First-principles data

Formula, Symmetry, Method, Remark, E_f [eV/atom], expt.
Sc5Zn4Al, P4/mmm, PET-OMat-S (machine-learned potential), -, -0.40, -
ScHf2Al3, Imma, rev-vdW-DF2, doubtful: it includes the strain energy of another functional's geometry, -0.43, -
MnP-type vanadium monosulfide, -, vdW-DF-cx, doubtful: it includes the strain energy of another functional's geometry, -1.14, VS (phase not stated): formation enthalpy -188 kJ/mol (298 K)
Ba3Sr3BiSb2Cl3, Cm, GGA-PBEsol, -, -1.57, -
Hf5In, P-62m, r2SCAN+D3(BJ), doubtful: it includes the strain energy of another functional's geometry, -0.09, -
scheelite-type barium molybdate, I41/a, DFT-LDA, doubtful: it includes the strain energy of another functional's geometry, -2.90, formation enthalpy -370 kcal/mol (298 K)
Y4Zr4BiSb3, Amm2, r²SCAN, -, -0.89, -
Sc3Zr, P4/mmm, r2SCAN+SOC, doubtful: it includes the strain energy of another functional's geometry, 0.04, -